Computed values

Crystal & Theory & Remark & Result \\
\hline
MoGe₂ (101) [Pnma]/ScAlO₃ (001) [Pnma] stack & r2SCAN+rVV10 & this method failed a lab check: work of separation & ideal work of separation 1.44 J m-2 \\
PdCoO₂ (011̄2) [R3̄m]/TaB₂ (101̄1) [P6/mmm] stack & r2SCAN+rVV10 & - & ideal work of separation 2.17 J m-2; shortest interatomic distance across the interface 1.48 Å; junction contact potential 0.55 eV \\
Pd (111) on scheelite-type CaMoO₄ (112) & r2SCAN+rVV10 & this method failed a lab check: a work of adhesion's change between two substrates & ideal work of separation 0.77 J m-2; work of adhesion W_ad (at most 2γ_metal) 0.77 J m-2; contact angle (CA) 126 degrees \\
NiAl (110) on Mo-terminated tungsten carbide-type MoC (0001) & r2SCAN+rVV10 & - & ideal work of separation 4.07 J m-2; work of adhesion W_ad (at most 2γ_metal) 4.00 J m-2; contact angle (CA) 0 degrees; film–substrate separation 2.25 Å \\
TaSi₂ (101̄0) [P6₄22]/ThTe (110) [Pm3̄m] stack & r2SCAN+rVV10 & - & ideal work of separation 2.52 J m-2; shortest interatomic distance across the interface 2.75 Å; junction contact potential 1.22 eV \\
MgPdF₆ (011̄2) [R3̄]/Ag₂GeO₃ (010) [P2₁2₁2₁] stack & r2SCAN+rVV10 & - & ideal work of separation 0.75 J m-2; shortest interatomic distance across the interface 2.03 Å; interfacial dipole shift 1.41 eV \\
Si (100) [Fd3̄m]/Sm₂O₂S (011̄1) [P3̄m1] stack & r2SCAN+rVV10 & - & ideal work of separation 1.35 J m-2; shortest interatomic distance across the interface 1.71 Å; interfacial dipole shift 2.01 eV \\
Ta (110) on rock salt-type TiN (110) & r2SCAN+rVV10 & - & ideal work of separation 3.98 J m-2; work of adhesion W_ad (at most 2γ_metal) 3.98 J m-2; contact angle (CA) 67 degrees; film–substrate separation 1.91 Å \\
GeO₂ (101̄1) [P3₁21]/Sr₄P₂O (001) [I4/mmm] stack & r2SCAN+rVV10 & - & ideal work of separation 1.69 J m-2; shortest interatomic distance across the interface 2.26 Å; interfacial dipole shift 1.75 eV \\
I41/amd Sn(100) on C2/m TaTe2(20-1) & r2SCAN+rVV10 & - & ideal work of separation 0.56 J m-2; shortest interatomic distance across the interface 3.29 Å; junction contact potential -0.87 eV \\
R-3m Ti8C5(01-12) on P63cm YInO3(10-10) & r2SCAN+rVV10 & this method failed a lab check: work of separation & ideal work of separation 2.49 J m-2 \\
InAs (110) [F4̄3m]/Te₂O₅ (001) [P2₁] stack & r2SCAN+rVV10 & - & ideal work of separation 0.87 J m-2; shortest interatomic distance across the interface 1.90 Å; interfacial dipole shift -0.61 eV \\
AlGaAs₂ (112) [P4̄m2] [zincblende (110)]/CdTe (110) [F4̄3m] stack & r2SCAN+rVV10 & - & ideal work of separation 0.44 J m-2; shortest interatomic distance across the interface 2.54 Å; interfacial dipole shift 0.21 eV \\
Nb₃Pt (111) [Pm3̄n]/YOF (0001) [R3̄m] stack & r2SCAN+rVV10 & this method failed a lab check: work of separation & ideal work of separation 1.05 J m-2 \\
I-42d MgGeAs2(101) on I-42d AgGaSe2(101), fit 2 & r2SCAN+rVV10 & - & work of separation W_sep 0.88 J m-2; shortest interatomic distance across the interface 2.41 Å; potential step due to the interface dipole -0.79 eV \\
Cu₂SnTe₃ (101) [Imm2]/Al (111) [Fm3̄m] stack & r2SCAN+rVV10 & - & ideal work of separation 1.12 J m-2; shortest interatomic distance across the interface 2.54 Å; junction contact potential 0.31 eV \\
Fd-3m ZrW2(111) on Cmc21 Si2N2O(110) & r2SCAN+rVV10 & this method failed a lab check: work of separation & ideal work of separation 3.08 J m-2 \\
TaN (101̄1) [P6̄2m]/CoPt (001) [P4/mmm] stack & r2SCAN+rVV10 & - & ideal work of separation 3.73 J m-2; shortest interatomic distance across the interface 2.02 Å; junction contact potential -1.18 eV \\
P42/mnm IrO2(110) on P63/mmc Sr(0001) & r2SCAN+rVV10 & - & ideal work of separation 3.75 J m-2; shortest interatomic distance across the interface 2.32 Å; junction contact potential 3.19 eV \\
HfO₂ (111) [Fm3̄m]/LaOS (110) [Cmce] stack & r2SCAN+rVV10 & - & ideal work of separation 0.80 J m-2; shortest interatomic distance across the interface 2.47 Å; interfacial dipole shift 1.16 eV \\
V₂AlC (0001) [P6₃/mmc]/Ti₃InN (111) [Pm3̄m] stack & r2SCAN+rVV10 & - & ideal work of separation 5.06 J m-2; shortest interatomic distance across the interface 2.79 Å; junction contact potential 0.22 eV \\
Pt (001) on wurtzite-type GaN (112̄0) & r2SCAN+rVV10 & this method failed its lab check & ideal work of separation 2.63 J m-2; work of adhesion W_ad (at most 2γ_metal) 2.63 J m-2; contact angle (CA) 87 degrees \\
Ti₂AlC (0001) [P6₃/mmc]/Ta₃B₂ (100) [P4/mbm] stack & r2SCAN+rVV10 & - & ideal work of separation 4.36 J m-2; shortest interatomic distance across the interface 2.15 Å; junction contact potential 0.14 eV \\
Zr₉S₂ (001) [I4₁/amd]/Cu₂HgSiTe₄ (001) [I4̄2m] stack & r2SCAN+rVV10 & this method failed a lab check: work of separation & ideal work of separation 2.90 J m-2 \\